Computed values

crystal & case & functional & remark & ¹⁷O C_Q magnitude (mean of the 4 sites with 1 In and 1 Ga neighbors) [MHz] & ¹⁷O C_Q magnitude (mean of the 3 sites with 1 In and 1 Zn neighbors) [MHz] & ¹⁷O C_Q magnitude (mean of the 3 sites with 1 In and 2 Zn neighbors) [MHz] \\
\hline
amorphous InGaZnO4 generated with a cooling rate of 3 K/ps & hydroxyl's O at interstitial H (charge -1; with two electrons trapped on metals) & DFT (r2SCAN) & such values missed their lab check; a learned potential made the glass; some sites may ionize in a larger cell; some sites aren't minima in HSE06; most sites include a lasting rearrangement of the glass; most sites are probably less stable than at charge +1 & 6.41 & 5.65 & 4.95 \\